First-principles data

| Crystal | Symmetry | Method | Result |
|---|---|---|---|
| C20H13N3S | P-1 | r²SCAN+rVV10 | mean Bader charge on carbon atoms 0.14 e; mean Bader charge on hydrogen atoms 0.07 e; mean Bader charge on nitrogen atoms -1.29 e; mean Bader charge on sulfur atoms 0.18 e |
| Ba3Si5 | Cmcm | r2SCAN | Ba 5p orbital occupancy per atom 6.0; centre of gravity of the occupied Ba 5p states with respect to the Fermi energy -13.92 eV; Si 3p orbital occupancy per atom 3.2; centre of gravity of the occupied Si 3p states with respect to the Fermi energy -3.09 eV |
| α-elemental sulfur | - | r²SCAN+rVV10 | hole mass along the a-axis 0.86 m₀; c-axis hole effective mass 1.6 m₀; b-axis hole effective mass 4.0 m₀ |
| BaPb3Te4 | Cmmm | r²SCAN+rVV10 shifted to the HSE06 gap | calculated absorption onset relative to the band gap 0.17 eV; direct absorption edge (α = 10 μm⁻¹) 1.97 eV; absorption coefficient at 589 nm from direct transitions 22 per μm; ideal PCE at 0.5 μm absorber thickness (direct transitions only) 26.9 % |
| Tl5PaTe5 | C2/m | r²SCAN+rVV10 | calculated bandgap 0.83 eV |
| Na3In3RhO8 | R-3m | r²SCAN shifted to the HSE06 gap | calculated absorption onset relative to the band gap 0.06 eV; direct absorption edge (α = 10 μm⁻¹) 3.13 eV; absorption coefficient at 589 nm from direct transitions 4.7 per μm; ideal PCE at 0.5 μm absorber thickness (direct transitions only) 16.8 % |
| BaSn2IF5 | Pmma | r²SCAN shifted to the HSE06 gap | direct absorption edge (α = 1 μm⁻¹) 3.66 eV; calculated absorption onset relative to the band gap 0.27 eV; direct absorption edge (α = 10 μm⁻¹) 4.10 eV; absorption coefficient at 589 nm from direct transitions 0.00 per μm; ideal PCE at 0.5 μm absorber thickness (direct transitions only) 0.7 % |
| MgAg5 | Cmmm | r2SCAN | imaginary dielectric function ε2 (interband only) at 0.5 eV 56; imaginary dielectric function ε2 (interband only) at 0.75 eV 15; imaginary dielectric function ε2 (interband only) at 1 eV 6.5; imaginary dielectric function ε2 (interband only) at 1.25 eV 3.9; imaginary dielectric function ε2 (interband only) at 1.5 eV 2.4; imaginary dielectric function ε2 (interband only) at 2 eV 1.1 |